First-principles data

Task: estimate the r²SCAN result for Li2AcBSeS3 (Cm).
Answer: mean high-frequency relative permittivity 5.452 and direction-averaged n(0) 2.335

Task: estimate the r²SCAN result for LaPdGe (P63/mmc).
Answer: e-ph resistivity at room temperature (I ∥ ab) 55.49 μΩ cm, phonon-limited resistivity along the c axis at room temperature 283.7 μΩ cm, λ$_{ep}$ 1.601 and conduction-electron mean free path at room temperature 2.346 nm

Q: What does PBEsol give for CaCo$_{2}$Ge$_{2}$ (I4/mmm) (remark: without LO-TO splitting)?
A: The highest phonon wavenumber at q = 0 (without LO–TO splitting) is 308 cm^-1.

Task: estimate the PET-OMat-S (machine-learned potential) result for TiRh$_{2}$Al$_{3}$ (P4/mmm) (biaxial ε$_{∥}$ = +0.75%, (001) plane).
Answer: E$_{strain}$ 1.133 meV atom⁻¹ and ⟨σ$_{∥}$⟩ (tension positive) 1.655 GPa

Q: What does PET-OMat-S (machine-learned potential) give for MnPt$_{5}$ (Cmmm) (remark: without LO-TO splitting)?
A: The highest phonon wavenumber at q = 0 (without LO–TO splitting) is 199 cm^-1.

Q: What does HISS give for ScBiAs2O8 (Pnc2)?
A: The volume per atom is 11.7 A^3/atom.

Task: estimate the vdW-DF-cx result for Cs3AuC4N4 (R3c).
Answer: direction-averaged hole mass m$_{h}$ (harmonic mean) 3.089 m_0

Task: estimate the PBEsol result for Hf8CuRuRh2 (I4/mmm).
Answer: DOS near E$_{F}$ (about ±0.4 eV) 0.753 states/eV per atom, Voigt–Reuss–Hill shear modulus 67.05 GPa, modulus of elasticity (Hill average) 175.9 GPa, C$_{11}$ 249.0 GPa, C$_{12}$ 106.2 GPa and C$_{13}$ 120.2 GPa

Q: What does HSE06 give for ordered Cd$_{0.6}$Mg$_{0.4}$Se$_{0.2}$Te$_{0.8}$ (I-4m2) (4 GPa)?
A: The calculated minimum vertical band gap is 2.174 eV.

Q: What does PET-OMat-S (machine-learned potential) give for Fe$_{6}$SbSi (P4/mmm)?
A: The lowest Γ-point phonon frequency excluding acoustic modes (imaginary reported as negative) is 128.0 cm^-1.

Task: estimate the PBEsol result for ordered GaP$_{0.375}$As$_{0.5}$Sb$_{0.125}$ (Pm) (remark: doubtful: the gap is so narrow that the bands may be inverted).
Answer: m$_{e}$* 0.05 m_0

Task: estimate the PBEsol result for ordered Rb$_{0.5}$K$_{0.5}$BrF (Cmcm) (biaxial ε$_{∥}$ = +1.5%, (100) plane) (remark: without LO-TO splitting).
Answer: highest phonon wavenumber at q = 0 (without LO–TO splitting) 289 cm^-1

Q: What does MACE-MPA-0 (machine-learned potential) give for HfTaIn$_{4}$ (P4/mmm) (biaxial ε$_{∥}$ = -1%, (001) plane) (remark: without LO-TO splitting)?
A: The highest phonon wavenumber at q = 0 (without LO–TO splitting) is 171 cm^-1.

Task: estimate the MACE-MPA-0 (machine-learned potential) result for InBPSb (R3m).
Answer: C$_{44}$ 2.71 GPa and VRH Poisson's ratio 0.383

Q: What does HLE17 give for ScLiSe$_{2}$ (R3m)?
A: The calculated bandgap is 1.64 eV.

Task: estimate the r²SCAN result for ScAl2N3 (I-4m2) (at 5 GPa).
Answer: calculated minimum vertical band gap 2.890 eV